Ru5Rh3 (Amm2)
functional: r2SCAN
volume per atom: 14 Å^3/atom

CaBi (No. 194), -0.8% (0001) biaxial strain
functional: HSE06
volume per atom: 34 Å^3/atom